- Al3B2As5 in Imm2, no. 44, (100) biaxial strain, ε = +3%: PET-MAD-S 1.6+D3(BJ) (machine-learned potential) atomic volume 19.6 Å³/atom
- InGaAl3Sb5 in Imm2, no. 44: TM electron effective mass m* 0.14 m_e
- infinite-layer SrCuO2 in P4/mmm, +2.25% uniaxial strain along [100], other dimensions held: HSE06 DOS within ~0.2 eV of E_F 0.144 states/eV per atom, elastic strain energy 4.845 meV per atom, uniaxial stress (tension positive) 5.032 GPa
- Hg2SeS in C2/m, on the lattice of Pb2SeS: HSE06 calculated lowest direct band-gap energy E_dir 0.491 eV
- GaAl4As4Sb in Imm2, no. 44: r2SCAN ΔE_f -0.50 eV/atom
- Mn3BiI3 in Pm: PBEsol (remark: not the ground state) density ρ 5.169 g cm⁻³, mean nearest-neighbour (NN) spacing 2.706 angstrom, unit cell dimension a 7.389 angstrom, cell length b 4.121 angstrom, c lattice constant 7.961 angstrom, conventional unit cell angle β 90.84 °
- KGeSb in R3m, no. 160: SG4 (remark: doubtful) electron effective mass m* 0.25 m_e
- BaIr in R-3m, no. 166, at 2 gigapascals: HSE06 (remark: doubtful) total magnetic moment per atom 0.48 μ_B/atom
- MoV2C2 in R-3m, no. 166, fixed TiV2C2 cell: PBEsol DOS within ~0.2 eV of E_F 0.737 states/eV per atom, unscreened plasma energy averaged over polarisation directions 5.528 eV, Drude ħω_p (ab-plane component) 5.292 eV, bare c-axis plasma frequency ω_p,c 5.971 eV, direction-averaged ρλ 6.500 10⁻¹⁶ Ω m², ρλ perpendicular to the c-axis 7.056 10⁻¹⁶ Ω m²
- CaEu2La3Zn3In3 in Imm2: r2SCAN atomic volume 28.6 Å³/atom
- tin sesquioxide in C2/m, no. 12, (001) biaxial strain, ε = -1%: LDA elastic strain energy 1.357 meV per atom, mean in-plane normal stress in the tension-positive convention -1.502 GPa
- Ge5SnS4Se2 in P-3m1, no. 164: PBEsol ΔE_f -0.29 eV/atom
- SrSn2 in I41/amd, no. 141: SevenNet-0 (machine-learned potential) atomic volume 33.9 Å³/atom
- LuSF in P4/nmm: optB88-vdW calculated energy gap 1.43 eV
- ordered TiSi0.5Sn0.5 in I-4m2, no. 119: PBEsol C13 50.88 GPa, C33 257.6 GPa, C44 57.56 GPa, unscreened plasma energy averaged over polarisation directions 4.002 eV, Drude ħω_p (ab-plane component) 3.865 eV, bare c-axis plasma frequency ω_p,c 4.261 eV
- CaTiF5 in C2/c: r²SCAN+rVV10 total magnetic moment per atom 0.14 μ_B/atom
- NiAg2In in I4/mmm, no. 139, fixed AuAg2In cell: optB86b-vdW (remark: doubtful) average Fermi velocity 7.276 10⁵ m/s
- PbGeSi2O8 in Immm, no. 71: r2SCAN bulk elastic modulus 243 GPa
- InGaNSb in R3m, no. 160: HSE06 (remark: doubtful: this method may have relaxed the cell to another structure than the given one) DOS within ~0.2 eV of E_F 0.202 states/eV per atom
- Ba2V3O9 in P21, no. 4: PBEsol calculated energy gap 0.00 eV
- ZrPdSi2 in R-3m, no. 166: PBEsol C13 109.7 GPa, C33 179.4 GPa, C44 75.78 GPa, unscreened plasma energy averaged over polarisation directions 3.698 eV, Drude ħω_p (ab-plane component) 3.529 eV, bare c-axis plasma frequency ω_p,c 4.014 eV
- Cd3S2Se in P-4m2, no. 115: r2SCAN (remark: without LO-TO splitting) highest Γ-point phonon frequency 283 cm^-1
- Cu2Al in Fm-3m, no. 225: r2SCAN DOS within ~0.2 eV of E_F 0.374 states/eV per atom, average Fermi velocity 11.52 10⁵ m/s, unscreened plasma energy averaged over polarisation directions 9.560 eV, direction-averaged ρλ 6.425 10⁻¹⁶ Ω m²
- Ga4BAs4Sb in R3m, no. 160: SevenNet-0 (machine-learned potential) atomic volume 22.5 Å³/atom